Calculated properties

When Ga2PSb (I-42d) is calculated with DFT-PBEsol, the Debye temperature from elastic constants is 325.5 K.
When CdZnS2 (P-4m2, No. 115) is calculated with rev-vdW-DF2, the V/N is 22.8 A^3/atom.